Computed values

Crystal & Case & Theory & Remark & Result \\
\hline
InGaZnO$_{4}$ (amorphous, quench rate = 3 K/ps) & O atom (bonded to 1 In, 1 Ga and 2 Zn; 3.17 Å from the defect) at interstitial H (charge -1; as a hydroxyl; nearest metals Ga at 2.4 Å, Zn at 2.5 Å, Zn at 2.9 Å, Zn at 2.9 Å and Ga at 3.1 Å) & r2SCAN & such values missed their lab check; a learned potential made the glass; metals trap two of the electrons, and in HSE06 such forms are almost never as stable as charge +1 & quadrupole coupling C_Q of ¹⁷O -3.17 MHz; field-gradient asymmetry η 0.88 \\
non-crystalline SiO$_{2}$ with 4.1 surface OH groups per square nanometer & RuO4 adsorbed on a full inhibitor layer of butanoic acid (bound by nPrCOOH + OH* → C4H7O2* + H2O; 3.4 per nm²), 1.45 nm² cell & optB88-vdW//r²SCAN+rVV10 & not checked against measurements; one patch of a glass that a learned potential made; the slab has a lower form & molecular adsorption energy (negative if bound) -0.60 eV \\